Calculations on the etch step NF3(g) → 3 F (each on 1 Si) + N (on 1 N), with the surface's Si-N parted, and Si-N and Si-N formed (NF3 breaking its N-F bond) on bare β-Si3N4(0001) (1.50 nm² cell) with r²SCAN+rVV10 (remark: the surface is metastable, as it has a lower form; charges from the smooth valence density) yield a sum of the Bader charges of the atoms from the gas phase (products adsorbed) of -2.24 e.